Simulation summary

| Crystal | Symmetry | System | Functional | Remark | Quadrupolar coupling constant CQ of ¹¹⁵In [MHz] | Site spin magnetisation (Voronoi-cell integration) [electrons] |
|---|---|---|---|---|---|---|
| bixbyite indium sesquioxide | - | gold at the indium position, charge +1, spin 1/2, on the In site with 6 O at a mean 2.18 Å, about Ci symmetry, nucleus: In with 6 O at 2.12 to 2.28 Å, 3.38 Å from the atom with the most spin, mean of 2 alike | DD-PBE0 on HSE06 geometries | this charge is never the stable one | 179 | -0.002 |
| indium gallium zinc oxide | P2/m | nitrogen at the oxygen position adjacent to an indium vacancy, Ga and Zn ordered in rows, charge +1, spin 1/2, on the In site with 6 O at a mean 2.19 Å and the O site with 1 Ga and 3 In at a mean 2.15 Å, about C1 symmetry, nucleus: In with 6 O at 2.11 to 2.46 Å, 2.85 Å from the atom with the most spin | DD-PBE0 on HSE06 geometries | - | -269 | 0.005 |